ordered Hf0.5Zr0.5N (space group P-6m2, hexagonal), +1.5% isotropic strain within the (10-10) plane by PET-OMat-S (machine-learned potential) => volume 12 Å³ per atom
Al7PtTi4 (space group Pmmm, orthorhombic) by DFT (PBE) => volume 16 Å³ per atom
InYN2 (space group P4/nmm, tetragonal) by DFT (PBE) => mean electron effective mass 0.29 electron masses
CrYGe3 (space group P6_3/mmc, hexagonal) by PET-OMat-S (machine-learned potential) => lowest optical phonon at the zone centre (negative if imaginary) 34.31 cm⁻¹
Al2FeLa3O9 (space group P4/mmm, tetragonal), +2% [001] uniaxial strain by DFT (LDA) => density of states within about 0.4 eV of the Fermi level 0.181 states/eV per atom, spin polarisation near the Fermi level -52.53 %, largest spin moment on one atom 2.191 μB
MoTaS2Te2 (space group P-6m2, hexagonal), -1.6% [0001] uniaxial strain by rev-vdW-DF2 => volume 21 Å³ per atom
MgHg4O5 (space group R3m) by DFT (PBE) => volume 17 Å³ per atom
ordered Ga0.25Al0.75As (space group P-4m2, tetragonal) by PET-OMAD-S (machine-learned potential) (remark: without LO-TO splitting) => highest zone-center phonon frequency 380 cm⁻¹
α-zirconium (space group P6_3/mmc, hexagonal) by DFT (LDA) (remark: doubtful) => mean Fermi velocity 3.062 10⁵ m/s
CuMgO2 (space group P3m1, trigonal) by r²SCAN+rVV10 => calculated band gap 0.0 eV
Zr2LaNaO6 (space group Pmm2, orthorhombic), at a pressure of 9 GPa by RPBE => calculated smallest direct gap 3.628 eV
Na4H3F (space group Pm-3m, cubic), -0.5% [110] uniaxial strain by DFT (PBEsol) => energy relative to the unstrained cell 0.070 meV/atom, uniaxial stress, positive in tension -0.278 GPa